Calculated properties

| Formula | Space group | Functional | Result |
|---|---|---|---|
| NiAs-type chromium(II) telluride | - | DFT-r2SCAN | combined compliance S11 + S12 (0 K) 9.75 1/TPa; S13 at 0 K -4.69 1/TPa; S33 at 0 K 14.9 1/TPa |
| AlScN₂ | Pmc2₁ | DFT-r2SCAN | S11 at 0 K 5.52 1/TPa; S22 at 0 K 7.22 1/TPa; S33 at 0 K 18.3 1/TPa; S12 at 0 K -0.26 1/TPa; S13 at 0 K -4.41 1/TPa; S23 at 0 K -7.29 1/TPa |
| IrO2 | P42/mnm | DFT-r2SCAN | combined compliance S11 + S12 (0 K) 2.11 1/TPa; S13 at 0 K -0.66 1/TPa; S33 at 0 K 1.94 1/TPa |
| cobaltous chromate | Cmcm | r2SCAN+U | S11 at 0 K 6.12 1/TPa; S22 at 0 K 9.91 1/TPa; S33 at 0 K 12.0 1/TPa; S12 at 0 K -2.14 1/TPa; S13 at 0 K -3.00 1/TPa; S23 at 0 K -1.87 1/TPa |